formula	space group	method	result
Cu2Be13Te14	R3m	r2SCAN+rVV10	calculated band gap 0.52 eV
Ba2Al6SnTe12	C2	r²SCAN	rigidity modulus 14 GPa; elastic modulus (E) 33 GPa
Ba3Sr3Au4Al4O10	R3	r²SCAN	E_form -2.55 eV per atom
fergusonite YNbO4	C2/c	r2SCAN with the gap of HSE06, with independent particles	maximum principal long-wavelength index of refraction 2.16; WDD single-effective-oscillator energy E_o 9.1 eV
Al3AsS3	Cm	r2SCAN+rVV10	magnetic moment per atom 0.00 μB/atom
Cs2SnGeTe4	C2	HSE	calculated smallest valence-to-conduction band separation at the same k-point 1.15 eV
Cu3TiO4	C2/m	r2SCAN+U	E_form -1.64 eV per atom
MgTi4GeN4	P6_3/mmc	phonons alone in r2SCAN, at 300 K	electron mean free path λ at 300 K (r2SCAN) 2.2 nm